r2SCAN run on Sr2InSn3 (Cm, No. 8) finished: nearest neighbours (In–Sn) = 2.98 Å, nearest neighbours (Sn–Sn) = 3.04 Å, nearest neighbours (Sr–Sn) = 3.45 Å
r2SCAN+U run on Ra2U2O7 (Imma, No. 74) finished: nearest neighbours (U–O) = 2.05 Å, nearest neighbours (Ra–O) = 2.64 Å
r2SCAN run on Cs2UF8 (Imm2) finished: nearest neighbours (U–F) = 2.10 Å, nearest neighbours (Cs–F) = 2.89 Å
r2SCAN+rVV10 run on C2H7B7ClIP2 (P21/c) finished: nearest neighbours (B–I) = 2.19 Å
r2SCAN run on V2WMo5 (I4/mmm) finished: nearest neighbours (Mo–Mo) = 2.69 Å, nearest neighbours (V–Mo) = 2.69 Å, nearest neighbours (W–Mo) = 2.69 Å
r2SCAN+rVV10 run on Rb2SiCl5F (I4mm, No. 107) finished: nearest neighbours (Si–F) = 1.65 Å, nearest neighbours (Si–Cl) = 2.22 Å, nearest neighbours (Rb–Cl) = 3.39 Å
r2SCAN run on CsCu2Se2 (I4/mmm, No. 139) finished: nearest neighbours (Cu–Se) = 2.46 Å, nearest neighbours (Cs–Se) = 3.66 Å
r2SCAN run on Fe3Ni7 (C2/m, No. 12) finished: nearest neighbours (Fe–Ni) = 2.45 Å, nearest neighbours (Ni–Ni) = 2.48 Å
r2SCAN+rVV10 run on MnAlTe4 (P2/m, No. 10) finished: nearest neighbours (Mn–Te) = 2.70 Å, nearest neighbours (Al–Te) = 2.76 Å
r2SCAN run on CeRuGeH2 (Cmcm) finished: nearest neighbours (Ru–H) = 1.72 Å, nearest neighbours (Ce–H) = 2.37 Å, nearest neighbours (Ru–Ge) = 2.63 Å
r2SCAN run on Ni8Ge2Si (Immm, No. 71) finished: nearest neighbours (Ni–Ge) = 2.35 Å, nearest neighbours (Ni–Si) = 2.41 Å
r2SCAN+rVV10 run on ZrSnF6 (Cmme, No. 67) finished: nearest neighbours (Zr–F) = 2.05 Å, nearest neighbours (Sn–F) = 2.26 Å
r2SCAN+rVV10 run on Rb2TlGe2Cl7 (C2/m) finished: nearest neighbours (Ge–Cl) = 2.42 Å, nearest neighbours (Rb–Cl) = 3.21 Å, nearest neighbours (Tl–Cl) = 3.59 Å
r2SCAN run on MnRu3Si2 (P4/mmm, No. 123) finished: nearest neighbours (Ru–Si) = 2.47 Å, nearest neighbours (Mn–Ru) = 2.63 Å
r2SCAN run on Y2Ag3Sn (Fmmm, No. 69) finished: nearest neighbours (Ag–Ag) = 2.71 Å, nearest neighbours (Ag–Sn) = 2.74 Å, nearest neighbours (Y–Ag) = 3.20 Å
r2SCAN run on NaLi2PdCl6 (P1, No. 1) finished: nearest neighbours (Pd–Cl) = 2.33 Å, nearest neighbours (Li–Cl) = 2.42 Å, nearest neighbours (Na–Cl) = 2.66 Å